First-principles data

According to r2SCAN+rVV10, a (110)-oriented surface of AlAuTi (I4mm) (4.1 Å thick layer) (remark: doubtful: it includes the strain energy of another functional's geometry) has a γ_surf of 1.7 J m⁻².

According to HSE06@PBE, a (100)-oriented surface of PbFCl-type YOCl (3.9 Å thick layer) has an EA of 1.8 eV.

According to MACE-MPA-0+D3(BJ) (machine-learned potential), In7GaSe8 (Cm) has a lowest optical-branch frequency at the BZ center (negative for an imaginary mode) of 44.84 cm⁻¹.

At the PET-OMAD-S (machine-learned potential) level, La on the Y site (La_Y) in Zn2Ni3Y (Cmmm) (1-in-6 replacement) shows a substitutional energy of 0.6 eV.

At the HSE06 level, RuFeCa2Ba4Se12 (C2/m) shows a highest spin magnetic moment among all atomic sites of 3.482 μB.

At the PBEsol level, a (10-10)-oriented surface of TlRbI2 (R-3m) (7.2 Å thick layer) shows an ionization potential (IP) of 4.4 eV.

At the SevenNet-l3i5 (machine-learned potential) level, MnFe2Co (P-6m2) shows a ΔE_f of -0.1 eV atom⁻¹.

According to PBEsol, Ba2BiSbO6 (C2/m) has a calculated band gap of 1.8 eV.